Simulation summary

compound, system, method, remark, migration barrier of the pair of substitutional Si and a vacancy on W sites (along [010]) [eV], migration barrier of the pair of substitutional Si and a vacancy on W sites (along [-100]) [eV]
Si diffusion along the coherent interface of W(001) with TiN(001), "1:1 heterointerface supercell, azimuthal angle 0°, misfit strain of 5.9% and 5.9% accommodated in TiN", DFT (PBEsol), the same calculation in r2SCAN missed its lab check; an idealized interface, 2.51, 2.51